Simulation summary

Q: What does r²SCAN give for SnAu2MgO4 [C2/c]?
A: The density is 9.33 g/cm³ and the crystal binding energy relative to isolated atoms is 4.36 eV atom⁻¹.

Q: What does HSE06 give for CuNd2BaO5 [P4/mbm] (remark: 4f levels left out)?
A: The calculated E_g is 3.59 eV.